Calculated properties

crystal & system & method & remark & result \\
\hline
a-SiOₓ, x = 1.5, with a single Ru interstitial & net charge +2, mean of per-cell minimum-energy sites & DFT (r2SCAN) & the glass is a bond-switching model & N↑ − N↓ 0 Bohr magnetons \\
model 2 of the a-SiO$_{2}$/a-InGaZnO$_{4}$ interface with a nearby O vacancy and added N & at a depth of 1.3 Å in amorphous InGaZnO$_{4}$ from interface 2 & hybrid DFT (HSE06) & one site in one model & net magnetic moment (spin only) in charge state +2 1 Bohr magnetons; d$_{min}$ of the N atom (bond to O, q = +2) 1.341 Å; IAO charge on the nitrogen atom (q = +2) -0.42 e; largest Hirshfeld-projected spin on any one atom, an N atom, charge state +2 0.66 Bohr magnetons \\